Calculated properties

YAsS₄ [P1̄]; the RPA on a reaction (on r²SCAN's orbitals); RPA-calculated energy change on liberating solid sulfur -0.40 eV per S atom
RbLiS [P4/nmm]; the RPA on a reaction (on r²SCAN's orbitals); RPA-calculated energy change on liberating solid sulfur 3.92 eV per S atom
HgCd₄S₅ [R3m]; the RPA on a reaction (on r²SCAN's orbitals); RPA-calculated energy change on liberating solid sulfur 0.35 eV per S atom